DFT results

According to optB88-vdW, a vanadium dopant on a Ti site (site 1 of 2) in LiTi3S6 [P-3m1] (1 in 12) (remark: doubtful: it includes the strain energy of another functional's geometry) has a substitutional energy of 1.41 eV.

According to PBE, the (100) surface of LaRhGe3 [I4mm] (8.9 Å film) has a workfunction of 4.05 eV.

At the HSE06@PBE level, Ga2AlAs3 [Pm] shows a computed electronic band gap of 1.66 eV.

At the vdW-DF2 level, a two-dimensional structure of CoCrCl6 shows a conduction band minimum below the vacuum level of 6.10 eV.

At the HSE03 level, a Ge dopant on a B site (site 1 of 4) in AlGaB4N6 [Pm] (1 in 8) shows a computed width of the largest electronic gap close to E_F of 1.304 eV, a computed energy of the lowest unoccupied state relative to the highest occupied state of 0.228 eV, a net spin magnetisation per cell of 0.997 μ_B and a max. atomic spin moment m_s of 0.114 μ_B.

According to PBEsol, Sn2W2S4TeSe3 [P3m1] has a density of states within about 0.4 eV of the Fermi energy of 0.261 states/eV per atom.

At the r2SCAN level, Si5CGe4 [R3m] shows a computed electronic band gap of 0.00 eV.

At the HSE03 level, a two-dimensional structure of TiPS3 [R-3] (1 layer) (remark: doubtful) shows a net magnetization of 0.29 μB per atom.

According to PW91, Y2Re4SiGeC2 [Amm2] has a computed electronic band gap of 0.00 eV.

At the PBEsol level, the (11-20) surface of WMoN2 [P3m1] (5.8 Å film) shows a mean distance to the closest neighbouring atom of 1.955 Å, a separation of the film's two opposite outermost atomic planes of 4.652 Å and a closest atom–atom distance of 1.916 Å.

According to rev-vdW-DF2, the (110) surface of MnFe2Co [P4mm] (8.0 Å film) has a workfunction of 4.97 eV.

At the PBE level, the CaF2-type cobalt disilicide (111) surface (15.5 Å film) shows a density of states within about 0.2 eV of the Fermi energy of 0.469 states/eV per atom.

According to rVV10, a neutral S vacancy (next to 3 Cr) in CrNbS4 [P-6m2] (24-atom cell, from the pure elements) (remark: doubtful: the reference from which the result counts may be unsound) has a formation energy of 1.91 eV.

At the PBEsol level, a C dopant on a N site (next to 2 Ge) in NaLiGe2Si2N6 [Cm] (16.7% C) shows a net spin magnetisation per cell of 1 μ_B and a max. atomic spin moment m_s of 0.235 μ_B.

According to PBE+D3(BJ), a Ga dopant on a Sn site in CdI2-type tin diselenide (1 in 9) (remark: doubtful: the moment doesn't fit the electron count, so bands are partly filled on this k-mesh) has a net spin magnetisation per cell of 0.750 μ_B and a max. atomic spin moment m_s of 0.077 μ_B.

At the PBEsol level, the NiTeSe (11-20) surface [P3m1] (3.7 Å film) shows a conduction band minimum below the vacuum level of 4.32 eV.